First-principles data

Formula & Space group & Functional & Density of states within about 0.2 eV of the Fermi level [states/eV per atom] & Spin polarisation near the Fermi level [%] & Largest spin moment on one atom [μB] \\
\hline
Co$_2$Cu & I4/mcm & DFT (LDA) & 1.164 & -71.10 & 1.588 \\